When CsHO (space group Cmc2$_1$, #36) ((001) in-plane biaxial strain of +3%) is calculated with DFT-r2SCAN, the lattice parameter along the a axis is 4.463 Å, the unit-cell edge length b is 11.76 Å, the c-axis length is 4.372 Å, the ρ$_{calc}$ is 4.341 g/cm3, the nearest-neighbor distance averaged over all atoms is 1.660 Å and the shortest bond length from H to its first coordination sphere is 0.970 Å.

When Sr$_4$Sc$_4$In$_3$Ga (space group I4mm, #107) is calculated with DFT-PBEsol, the lattice parameter along the a axis is 6.920 Å, the c-axis length is 15.17 Å, the ρ$_{calc}$ is 4.317 g/cm3, the nearest-neighbor distance averaged over all atoms is 3.020 Å, the shortest bond length from In to its first coordination sphere is 2.943 Å and the first-shell In bond distance (max.) is 3.627 Å.

When In4NP2As (space group Amm2) is calculated with DFT-r2SCAN, the lattice parameter along the a axis is 4.036 Å, the unit-cell edge length b is 8.151 Å, the c-axis length is 11.47 Å, the ρ$_{calc}$ is 5.369 g/cm3 and the nearest-neighbor distance averaged over all atoms is 2.379 Å.

When rhombohedral perovskite LaGaO$_3$ is calculated with DFT-r2SCAN, the lattice parameter along the a axis is 5.539 Å, the c-axis length is 13.36 Å, the ρ$_{calc}$ is 7.204 g/cm3, the nearest-neighbor distance averaged over all atoms is 2.068 Å, the shortest bond length from Ga to its first coordination sphere is 1.979 Å and the first-shell Ga bond distance (max.) is 1.979 Å. As measured, it has a = 5.579, c = 13.54 Å (high-temperature, LaAlO3 type, high-temperature phase, hexagonal axes). As measured, LaGaO3 (perovskite, Pnma) has a density of 7.208 g/cm³ (from unit-cell volume).

We ran r2SCAN+rVV10 on h-BN (space group P63/mmc) and found that its lattice parameter along the a axis is 2.501 Å, its c-axis length is 6.525 Å, its ρ$_{calc}$ is 2.333 g/cm3, its nearest-neighbor distance averaged over all atoms is 1.444 Å and its average bond length from N to its 3 closest atoms is 1.444 Å. In experiments on BN (P63/mmc), a = 2.5, c = 6.7 Å (hexagonal) and the density is 2.25 g/cm³ (hexagonal, theoretical).

We ran r2SCAN+D3(BJ) on Hf$_3$SSe$_4$Te (space group P3m1, #156) (uniaxial [11-20] strain of +0.5%) and found that its lattice parameter along the a axis is 3.763 Å, its c-axis length is 18.79 Å, its ρ$_{calc}$ is 7.267 g/cm3, its nearest-neighbor distance averaged over all atoms is 2.661 Å, its shortest bond length from Te to its first coordination sphere is 2.867 Å and its first-shell Te bond distance (max.) is 2.871 Å.

We ran DFT-HSE06 on MgZn4SSe4 (space group I-4m2) (-1% uniaxial strain along [001]) and found that its lattice parameter along the a axis is 4.036 Å, its c-axis length is 28.27 Å, its ρ$_{calc}$ is 4.569 g/cm3, its nearest-neighbor distance averaged over all atoms is 2.449 Å, its shortest bond length from Se to its first coordination sphere is 2.463 Å and its first-shell Se bond distance (max.) is 2.549 Å.

When Ti$_2$FeIr$_2$PdAl$_2$ (space group P-4m2, #115) ((001) in-plane biaxial strain of -2%) is calculated with DFT-r2SCAN, the lattice parameter along the a axis is 4.131 Å, the c-axis length is 6.485 Å, the ρ$_{calc}$ is 10.45 g/cm3, the nearest-neighbor distance averaged over all atoms is 2.597 Å, the shortest bond length from Ti to its first coordination sphere is 2.568 Å and the first-shell Ti bond distance (max.) is 3.373 Å.

We ran DFT-r2SCAN on Zr2InN (space group P63/mmc) (+1.5% biaxial strain in the (0001) plane) and found that its lattice parameter along the a axis is 3.341 Å, its c-axis length is 14.72 Å, its ρ$_{calc}$ is 7.264 g/cm3, its nearest-neighbor distance averaged over all atoms is 2.495 Å, its shortest bond length from N to its first coordination sphere is 2.287 Å and its first-shell N bond distance (max.) is 2.287 Å. In experiments on unstrained Zr2InN (MAX phase, P63/mmc), a = 3.27, c = 14.83 Å. In experiments on unstrained Zr2InN (hexagonal, P63/mmc), the density is 7.53 g/cm³ (X-ray density).

When wurtzite SiGe (space group P63mc) is calculated with DFT-HSE06, the lattice parameter along the a axis is 3.910 Å, the c-axis length is 6.455 Å, the ρ$_{calc}$ is 3.914 g/cm3, the nearest-neighbor distance averaged over all atoms is 2.399 Å, the shortest bond length from Ge to its first coordination sphere is 2.399 Å and the first-shell Ge bond distance (max.) is 2.416 Å.

When NbW$_3$ (space group Immm, #71) (under 4 GPa pressure) is calculated with DFT-r2SCAN, the lattice parameter along the a axis is 3.179 Å, the unit-cell edge length b is 4.500 Å, the c-axis length is 9.010 Å, the ρ$_{calc}$ is 16.61 g/cm3, the nearest-neighbor distance averaged over all atoms is 2.742 Å and the shortest bond length from W to its first coordination sphere is 2.738 Å.

We ran DFT-PBEsol on LaZnAsO (space group R-3m, #166) and found that its lattice parameter along the a axis is 4.068 Å, its c-axis length is 31.70 Å, its ρ$_{calc}$ is 6.475 g/cm3 and its nearest-neighbor distance averaged over all atoms is 2.420 Å.

We ran DFT-r2SCAN on CuAlI$_4$ (space group I-4, #82) and found that its lattice parameter along the a axis is 6.307 Å, its c-axis length is 11.42 Å, its ρ$_{calc}$ is 4.373 g/cm3 and its nearest-neighbor distance averaged over all atoms is 2.572 Å.

We ran rVV10 on TiSn$_3$S$_3$Se$_5$ (space group P3m1, #156) and found that its lattice parameter along the a axis is 3.787 Å, its c-axis length is 23.95 Å, its ρ$_{calc}$ is 4.997 g/cm3, its nearest-neighbor distance averaged over all atoms is 2.661 Å, its shortest bond length from S to its first coordination sphere is 2.493 Å and its first-shell S bond distance (max.) is 2.644 Å.

When In3SbTe2 (space group Immm) is calculated with DFT-r2SCAN, the lattice parameter along the a axis is 4.373 Å, the unit-cell edge length b is 6.144 Å, the c-axis length is 13.12 Å, the ρ$_{calc}$ is 6.797 g/cm3, the nearest-neighbor distance averaged over all atoms is 3.046 Å and the shortest bond length from In to its first coordination sphere is 3.018 Å.

When CaGeTe$_2$ (space group R-3m, #166) (under 1 GPa pressure) is calculated with DFT-r2SCAN, the lattice parameter along the a axis is 4.339 Å, the c-axis length is 21.57 Å, the ρ$_{calc}$ is 5.212 g/cm3, the nearest-neighbor distance averaged over all atoms is 3.051 Å, the shortest bond length from Ca to its first coordination sphere is 3.153 Å and the first-shell Ca bond distance (max.) is 3.153 Å.